Simulation summary

[r2SCAN+rVV10] PdNiGe in P4/nmm, Al substituting for Pd, 1 in 8: density of states within about 0.4 eV of the Fermi level = 0.373 states/eV per atom